Formula & System & Functional & Remark & Result \\
\hline
amorphous In-Ga oxide (In:Ga = 1:5) & Ga atom (bonded to 4 O at 1.83 to 1.89 Å), defect-free, quenched sample 7 & HSE06 on r²SCAN geometries & such values missed their lab check; a learned potential made the glass & ⁷¹Ga NMR quadrupolar coupling parameter C_Q -15.5 MHz \\
amorphous oxide with a metal composition of In:Ga:Zn = 2:3:1 & Ga atom (bonded to 4 O at 1.81 to 1.95 Å), defect-free, quenched sample 7 & r2SCAN & such values missed their lab check; a learned potential made the glass & ⁷¹Ga NMR quadrupolar coupling parameter C_Q -26.3 MHz; asymmetry parameter η of the electric field gradient tensor 0.57 \\